DFT (r2SCAN) predicts that trigonal Cu₂KNaTe₂(112̄0) surface (space group P3̄m1) (11.0 Å film) has a surface formation energy of 0.43 J m-2.
GFN1-xTB (tight binding) predicts that orthorhombic AlAs₃B₃N (space group Amm2) has a bulk modulus K of 141 GPa.
hybrid DFT (HSE06) predicts that tetragonal As₃Ga₄Sb (space group I4̄2m) has a calculated largest Eg near the Fermi energy of 1.014 eV and a calculated electronic gap between occupied and empty levels of 1.014 eV. Experiment gives GaAs0.75Sb0.25 (alloy, F-43m) a band gap of 1.08 eV (film, 300 K, photoemission).
DFT (r2SCAN) predicts that a slab cut parallel to the (112̄0) plane of AsAuCa (about 11 Å thick (on the ordered crystal's own axes), with P for the outermost As) has a workfunction of 3.86 eV.
hybrid DFT (HSE06) gives tetragonal FePPd(100) surface (space group P4/nmm) (10.8 Å film) (remark: doubtful: it includes the strain energy of another functional's geometry) a surface formation energy of -0.35 J m-2.
r2SCAN+D3(BJ) predicts that a neutral C interstitial in hexagonal LaMgSn (space group P6₃/mmc) (36-atom cell) has a N(E) within ~0.4 eV of EF of 0.457 states/eV per atom.
MS1 predicts that BiNbO4 (space group C2/c) has a directionally averaged hole effective mass (harmonic mean) of 0.716 m_e.
MACE-MPA-0 (machine-learned potential) predicts that a neutral S vacancy defect (site 5 of 6) in rhombohedral Cd₅S₆Te₂Zn₃ (space group R3m) (48-atom cell, from the pure elements) has a formation energy E_f of 2.30 eV.
r2SCAN+D3(BJ) predicts that Zn substituting for Al in V7Al (space group R-3m) (1 in 4) (remark: doubtful: it includes the strain energy of another functional's geometry) has a substitutional energy of 0.63 eV.
DFT (LDA) predicts that rock-salt LaSe has a N(E) within ~0.4 eV of EF of 0.604 states/eV per atom.
ωB97X gives a neutral S vacancy defect (next to 4 La) in monoclinic HLaS₂ (space group P2₁/m) (32-atom cell) (remark: doubtful) a calculated largest Eg near the Fermi energy of 4.547 eV.
PET-OMat-S (machine-learned potential) gives a neutral Sb antisite on the In site in trigonal Al₃InP₂Sb₂ (space group P3m1) (32-atom cell, from the pure elements) a formation energy E_f of 1.73 eV.
r2SCAN+D3(BJ) gives monoclinic Hf₃PtS₈ (space group P2/m) a calculated minimum direct band gap of 1.517 eV.
DFT (PBEsol) gives O substituting for F (next to 1 V) in Cs2VF4 (space group I4/mmm) (1 in 20) (remark: not the ground state) a substitutional energy of 0.98 eV.
DFT (PBEsol) predicts that a substitutional Sn impurity at the In site in hexagonal InPd₂Sb (space group P6̄m2) (1 in 8) has a N(E) within ~0.4 eV of EF of 0.472 states/eV per atom.
DFT (LDA) gives CaCu2Al (space group P63/mmc) a calculated band gap of 0.00 eV.
r2SCAN+rVV10 predicts that a neutral Se antisite on the W site in hexagonal Se₄TaW (space group P6̄m2) (24-atom cell) has a N(E) within ~0.4 eV of EF of 0.469 states/eV per atom.
HSEsol predicts that M-GdNbO₄(110) surface (14.4 Å film) has a conduction band minimum below the vacuum level of 1.28 eV.
EAM (force field) predicts that the (10-10) surface of PdNiCu2 (space group R-3m) (5.2 Å film) has a surface formation energy of 1.71 J m-2.
DFT (LDA) predicts that Ni substituting for V in VN (space group I41md) (1 in 18) (remark: doubtful: it includes the strain energy of another functional's geometry) has a substitutional energy of 4.34 eV.
DFT (PBEsol) predicts that a substitutional Si impurity at the Sn site (next to 4 Ge) in rhombohedral GeSn (space group R3̄m) (1 in 16) has a substitutional energy of 0.25 eV.
DFT (PBEsol) predicts that a neutral Mg vacancy defect in rhombohedral In₂MgO₆Sn (space group R3) (40-atom cell) has a cell spin magnetic moment of 2 Bohr magnetons and a maximum local spin moment of 0.260 Bohr magnetons.
MACE-MPA-0 (machine-learned potential) predicts that a substitutional B impurity at the Si site (site 2 of 3) in trigonal C₄Si₃Ta (space group P3m1) (1 in 12) has a substitutional energy of 1.65 eV.
hybrid DFT (HSE06) predicts that hexagonal BCa₃O₃Sb (space group P6₃/mmc) has a calculated largest Eg near the Fermi energy of 2.885 eV and a calculated electronic gap between occupied and empty levels of 2.885 eV.
HSE06+D3(BJ) gives triclinic Mo₂Se₃Te (space group P1̄) an enthalpy of formation of -0.55 eV atom⁻¹.
DFT (r2SCAN) predicts that orthorhombic Ag₂CaMg₅ (space group Immm) has a N(E) within ~0.2 eV of EF of 0.465 states/eV per atom.
hybrid DFT (HSE06) predicts that tetragonal Nb₂Sn(001) surface (space group I4/mmm) (9.1 Å film) has a calculated band gap of 0.00 eV.
hybrid DFT (HSE06) predicts that cubic Er₃GaO (space group Pm3̄m) has a net magnetic moment μ of 1.84 Bohr magnetons per atom.
HSE06+D3(BJ) gives a substitutional P impurity at the S site (site 1 of 2) in trigonal In₈S₂Se₅Te (space group P3m1) (1 in 6) a calculated largest Eg near the Fermi energy of 0.573 eV and a calculated electronic gap between occupied and empty levels of 0.139 eV.
PET-MAD-S 1.6 (machine-learned potential) gives orthorhombic B₄RuU(010) surface (space group Cmmm) (9.3 Å film) a surface formation energy of 2.88 J m-2.
DFT (r2SCAN) gives a substitutional Sn impurity at the Al site (site 1 of 3) in trigonal Al₉Pd₁₃ (space group P3̄m1) (1 in 18) (remark: doubtful) a substitutional energy of 0.92 eV.
DFT (LDA) predicts that hexagonal InSe₂V(112̄0) surface (space group P6̄m2) (6.6 Å film) has a workfunction of 4.84 eV.